DFT-PBE run on PdPtGe2 (Pmc21), (010)-oriented surface, slab thickness = 12.5 Å finished: mean distance to the nearest neighbour = 2.494 Å, distance between the film's outermost nuclei = 11.19 Å, shortest distance between two atoms = 2.458 Å
DFT-PBEsol run on MoNbN2 (P-6m2), (11-20)-oriented surface, slab thickness = 8.8 Å finished: mean distance to the nearest neighbour = 2.086 Å, distance between the film's outermost nuclei = 7.300 Å, shortest distance between two atoms = 2.017 Å
DFT-PBEsol run on Al4TaTi (Amm2), (010)-oriented surface, slab thickness = 5.9 Å finished: mean distance to the nearest neighbour = 2.739 Å, distance between the film's outermost nuclei = 4.117 Å, shortest distance between two atoms = 2.675 Å
DFT-PBEsol run on BAlAsSb (P3m1), (11-20)-oriented surface, slab thickness = 5.6 Å finished: mean distance to the nearest neighbour = 2.172 Å, distance between the film's outermost nuclei = 4.709 Å, shortest distance between two atoms = 1.720 Å
DFT-r2SCAN run on GaAl2P2As (Imm2), (010) surface, 9.8 Å film finished: mean distance to the nearest neighbour = 2.361 Å, distance between the film's outermost nuclei = 8.406 Å, shortest distance between two atoms = 2.319 Å
PBE+D3(BJ) run on Sb2Se2Te (R-3m), sheet, 1 layer finished: mean distance to the nearest neighbour = 2.868 Å, height between the outermost atoms = 7.176 Å, lattice constant a = 4.071 Å
DFT-PBE run on CdSb4 (P21/c), (001)-oriented surface, slab thickness = 18.1 Å finished: mean distance to the nearest neighbour = 2.855 Å, distance between the film's outermost nuclei = 15.99 Å, shortest distance between two atoms = 2.809 Å
DFT-PBE run on YSb, (001)-oriented film, t ≈ 9 Å, outermost Y atoms replaced with Sc finished: mean distance to the nearest neighbour = 2.980 Å, height between the outermost atoms = 6.249 Å, distance from a replaced site to the nearest atom of the rest of the film = 2.850 Å